Computed values

Compound  Symmetry  System  Method  Result
PbGe2SiTe5  P3m1  -  rev-vdW-DF2  calculated bandgap energy 0.00 eV
NbTi2ReS8  P3m1  fixed NbW2ReS8 cell  PBE+D3(BJ)  average nearest-neighbour interatomic distance 2.408 Å; average Ti-site bond length (6 nearest neighbors) 2.400 Å
Cs3MnZn2F9  P63/mmc  -  PBE+U  a-axis lattice constant 6.246 Å; c-axis lattice parameter 15.07 Å
Eu2OsFe3  P63/mmc  -  PBE+U  a-axis lattice constant 5.387 Å; c-axis lattice parameter 8.648 Å